Computed values

Calculations on CaMgNH (No. 119) with GGA-PBE yield an electron effective mass m* of 0.42 m_0.